DFT results

r²SCAN+rVV10 gives ZrOI2 (Immm) a formation energy per atom of -1.92 eV/atom.